First-principles data

[HSE06 ΔSCF] nitrided SiO2 on the (0001) and (000-1) faces of 4H-SiC, Si atom (bonded to 2 O at 1.64 to 1.66 Å, 1 N at 1.80 Å and 1 Si at 2.58 Å; 1.5 Å from the defect's centre; 2.6 Å into the amorphous SiO2 from the interface at the Si face (0001) of 4H-SiC) at an O vacancy (charge 0; 3.9 Å into the amorphous SiO2 from the interface at the Si face (0001) of 4H-SiC) in a stack (remark: atoms' shifts narrowly missed their lab check; one small model of the interface; the frozen core made Si's shifts 12% too large in test molecules): core-level Si 2p binding-energy shift (relative to the same atom without the defect) = -0.68 eV
[r2SCAN+rVV10] a 2-atom Nb cluster on monolayer MoTe2, lowest heaped or upright form (remark: the heaped form may be barely stable, or a saddle): shortest Nb-Nb distance within the cluster = 2.03 Å, shortest distance to a surface Te atom = 2.87 Å, net Bader charge on the cluster = 0.42 e, net Hirshfeld spin moment on the cluster = 2.1 μB, adhesion energy against the free cluster frozen in this shape (positive if bound) = 1.44 eV
[r2SCAN-D4//ωB97X-D3(BJ)] gas-phase dissociative electron attachment e⁻ + MgCp(SiMe3) → MgCp + SiMe3⁻ (remark: not checked against measurements): thermochemical threshold energy at 0 K = 1.54 eV
[r2SCAN+rVV10] (2×1) oxygen-covered W(110) surface at half-monolayer coverage in threefold sites, reaction H2S → SH* + H* (dissociative adsorption), 1.13 nm² simulation cell: zero-point correction to the activation barrier (from the adsorbed state) = -0.05 eV, zero-point correction to the transition-state energy (relative to the separated reactants) = 0.03 eV, zero-point correction to the adsorption energy before reaction = 0.09 eV, zero-point correction to the reaction energy (from the separated reactants to the product) = 0.03 eV
[optB88-vdW//rev-vdW-DF2] reaction Ru(CH2CHCHCH2)(PhEt)* + O* → Ru(CH2CHCHCH2)* + cyclo[C(CH2CH3)(O)CHCHCHCHCH]* on Ru(0001), PhEt: ethylbenzene (remark: this method puts whole depositions too far uphill; a bond is so stretched that an adsorbate may be little more than its pieces): reaction energy (each species adsorbed separately) = 0.58 eV
[r2SCAN+rVV10//rev-vdW-DF2] the reaction RuCl2(CO)3* → RuCl(CO)3* + Cl* on Al-terminated RuAl(100) precovered with 5.6 CH3 per nm², 1.07 nm² cell (remark: the same calculation in rev-vdW-DF2 missed its lab check on clean surfaces' barriers; the layer rearranges into a higher form than its reference, and a lower one may exist): activation barrier from the adsorbed reactant = 0.60 eV
[binary-encounter-Bethe (BEB) theory on G0W0 levels//ωB97X-D3(BJ)] gaseous Mo(PhEt)(CO), name: carbonyl(ethylbenzene)molybdenum (remark: not checked against measurements): peak total electron-impact ionization cross section = 31.9 Å², electron energy at the peak of the ionization cross section = 70 eV
[r2SCAN+rVV10] T-phase (P4mm) BaTiO3 (001) layer between two grounded Pt (001) contacts, thickness 17 cation planes, BaO termination, fcc Pt electrodes matched to the film, ideal abrupt single-domain, top-interface outermost cation layer fully replaced by La, P away from the top interface, planes counted from the top interface (the one P points away from) (remark: not checked against measurements): out-of-plane polar cation-anion offset in cation plane 7 = 0.14 Å, out-of-plane polar cation-anion offset in cation plane 8 = 0.15 Å, out-of-plane polar cation-anion offset in cation plane 9 = 0.13 Å, out-of-plane polar cation-anion offset in cation plane 10 = 0.15 Å, out-of-plane polar cation-anion offset in cation plane 11 = 0.14 Å, out-of-plane polar cation-anion offset in cation plane 12 = 0.15 Å
[HSE06 hybrid DFT] Ta3N5 (Cmcm, #63), Ta-site K (K_Ta), 8f site, 6-fold N coordination, ⟨d⟩ = 2.09 Å (remark: a lower state may be missing; a further charge may be stable): lowest stable charge = -4 e
[r2SCAN ΔSCF on r2SCAN+rVV10 geometries] hydroxylated monoclinic HfO2 (-111) facet with 2.3 terminal OH and 2.3 μ-OH groups per nm², surface Hf atom (bonded to 6 O, and to N of the adsorbate; 1.8 Å below the adsorbate-free surface's top heavy atom; one of 2 alike) beside the adsorbed product of the step O-Hf(C5H5)(NMe2)2* + O → O-Hf(C5H5)(NMe2)(NMeCH2)* + OH (earlier: HfCp(NMe2)3 binds at O-H and loses NMe2 as HNMe2), surface coverage 0.76 nm⁻² (remark: its lab check passed, but had no case like this; the product may have lower forms; less sure for a transition metal in a compound): core-level Hf 4f7/2 binding-energy shift (relative to the substrate's own line) = -0.06 eV, initial-state part of the Hf 4f7/2 shift (relative to the substrate's own line) = 0.01 eV, final-state (screening) part of the Hf 4f7/2 shift (relative to the substrate's own line) = -0.07 eV
[DD-r2SCAN] HfZrO4 (Pc, #7), N in an interstitial position (N_i), N↑ − N↓ equivalent to 0 μB at q = +5 and 1 μB at q = +4, higher-lying local minimum at q = +5 (remark: a lower electronic state was found; one charge is never the lowest (negative U); an unsure charge correction; a lower structure may be missing; such values missed their lab check): relaxation energy (charge +5, from the geometry of charge +4) = 1.58 eV, Huang Rhys factor (charge +5, from the geometry of charge +4) = 40, effective phonon energy (charge +5, along the +5/+4 configuration coordinate) = 36 meV, relaxation energy (charge +4, from the geometry of charge +5) = 1.65 eV, Huang Rhys factor (charge +4, from the geometry of charge +5) = 40, effective phonon energy (charge +4, along the +5/+4 configuration coordinate) = 37 meV
[DD-r2SCAN] tetragonal SrTiO3 (I4/mcm, #140), Ti-site Ru (Ru_Ti), overall spin moment 1 μB when the defect charge is -1, 0 μB when it is -2 (remark: depends on the cell's size; may include a distortion of the host itself): mass-weighted displacement ΔQ between the charge states (-1/-2) = 1.36 amu^½ Å, largest displacement of an atom between the charge states (-1/-2) = 0.06 Å
[RPBE] interstitial nitrogen at the coincidence interface joining Si-terminated CoSi2(111) and Ta-terminated WC-type TaN(0001), one impurity atom per 0.86 nm², near-coincidence match of 7:12 surface cells, in-plane rotation 10.9°, misfit accommodated by straining TaN -2.2% and -2.2% (remark: not checked against measurements; an idealized interface, with no sites tried inside the TaN): segregation energy from its most stable form, which pushes one Co off its site into an interstice, in bulk CoSi2 (negative if bound) (most stable site) = -2.15 eV
[PBEsol ΔSCF on r2SCAN+rVV10 geometries] β-Si3N4(0001) with 6.0 NH2 and 6.0 NH per nm², C atom (in a molecule with no bond to the surface; bonded to 2 H, C and Si) of intact adsorbed Si(nPr)(OMe)3, coverage 0.67 per nm² (remark: not checked against measurements): core-level C 1s binding-energy shift (relative to C bonded to 2 H, C and Si in gaseous Si(nPr)(OMe)3) = -0.84 eV
[B3LYP-D4/C-PCM] first intermediate in the aqueous cleavage of the Si-N bond of Si(CH3)(OH)2-NHSiH3 (a cluster model of SiCN) by water (helped by NH3), 3 further explicit waters, etchant at 1 mol/L, associative path; at this point: adduct: Si-N distance (bond to the leaving group) = 1.772 Å
[LAK on r2SCAN geometries] amorphous mixed oxide of indium, gallium and zinc in the atomic proportions 3:2:1, O atom (bonded to 2 In and 2 Ga at 1.92 to 2.30 Å), quenched, defect-free, sample ID 5 (remark: such values missed their lab check; a learned potential made the glass): quadrupole coupling C_Q of ¹⁷O = -1.45 MHz
[r2SCAN ΔSCF on r2SCAN+rVV10 geometries] OH/H-terminated Si0.5Ge0.5(100) (OH on Si and H on Ge of each dimer, alternating sides along the row), F atom (bonded to Ge of the surface; accepting an H bond from O) of reacted XeF2 (split into Xe (with no bond to the surface), F (on Ge) and F (on Si)), surface coverage 0.82 nm⁻² (remark: its lab check passed, but had no case like this; one random arrangement of the alloy; other products may be lower): core-level F 1s binding energy (from the vacuum level of the adsorbate-free surface, calibrated to one measured line) = 688.94 eV
[DD-r2SCAN] low quartz (SiO2), N–Ga defect pair (N_O–Ga_Si), lowest-energy configuration for each charge state (remark: the supercell may bias an open shell's anisotropy; depends on the cell's size; not checked against measurements): lowest principal value of the elastic dipole (positive if it expands the crystal) (charge +1, Fermi level at the valence band top) = -21.4 eV, middle principal value of the elastic dipole (positive if it expands the crystal) (charge +1, Fermi level at the valence band top) = 6.9 eV, highest principal value of the elastic dipole (positive if it expands the crystal) (charge +1, Fermi level at the valence band top) = 12.2 eV
[r2SCAN meta-GGA] OsSi (Pm-3m, #221), freestanding NW (wire axis ∥ [110], D = 0.79 nm), 16-atom Os8Si8 repeat unit, axial transport at 300 K, atomic-sphere projection (remark: magnetic here, unlike the bulk, perhaps spuriously): share of the ballistic conductance (on the undercoordinated atoms) = 99.0 %
[r2SCAN ΔSCF on r2SCAN+rVV10 geometries] H-terminated Si(100)-(2×1) (one H per dimer atom), C atom (in C5H7NiO2; bonded to O and 2 C; one of 2 alike) of the adsorbed product of the step Si-H* + Ni(acac)2 → Si-Ni(acac)* + Hacac, surface coverage 0.85 nm⁻² (remark: its lab check passed, but had no case like this; the product may have lower forms; less sure, as electrons probably drifted into a level that the hole pulls down): core-level C 1s binding energy (from the vacuum level of the adsorbate-free surface, calibrated to one measured line) = 290.75 eV
[r2SCAN+rVV10] N adatom on clean anatase-TiO2(101), single-adatom limit (remark: this method missed its lab check on barriers; it may desorb before it hops): hopping diffusion barrier in the second easiest direction = 2.641 eV
[HSE06 ΔSCF on r2SCAN+rVV10 geometries] bare, unpassivated (0001) surface of the α polymorph of Al2O3, Br atom (bonded to Ti) of intact adsorbed TiBr4, surface coverage 0.73 nm⁻² (remark: not checked against measurements; partly dissociated, with a bond stretched by over 18%): core-level Br 3d5/2 binding-energy shift (relative to Br bonded to Ti in gaseous TiBr4) = -2.41 eV
[r2SCAN+rVV10] clean Al(111), reaction AlMe3 → AlMe2* + Me* (dissociative adsorption), 1.10 nm² simulation cell (remark: not checked against measurements): adsorption energy before reaction (negative if bound) = -0.68 eV, reaction energy (from the separated reactants to the product) = -0.49 eV
[r2SCAN meta-GGA] F-43m AlSb containing 2.7×10²⁰ cm⁻³ of Te_Sb defects (1.56% of Sb sites), neutral dopants in a periodic supercell, lattice constants fixed at the undoped r2SCAN+rVV10 values, without SOC (remark: not checked against measurements): dopant scattering potential for electrons (rms matrix element times cell volume, between states 1.02 Å⁻¹ apart and 0.02 eV from the band edge) = 100 eV Å³